LaAuS2 in C2/m, (010) surface, 11.5 Å film
functional: PBEsol+D3(BJ)
theoretical energy gap: 1.35 eV

Fe4Pt2Pd3 in C2/m, (100) surface, 16.0 Å film
functional: HSE
net magnetization: 1.67 μB/atom

VPt12Au3 in No. 123, neutral Pt vacancy (Vac_Pt) (site 2 of 5), 32-atom cell, from the pure elements
functional: r²SCAN
formation energy: 0.68 eV

Ta9Ni2S6 in No. 189, Se replacing S (SeS) (4-fold site), 16.7% Se
functional: GGA-PBEsol
DOS within ~0.4 eV of E_F: 0.486 states/eV per atom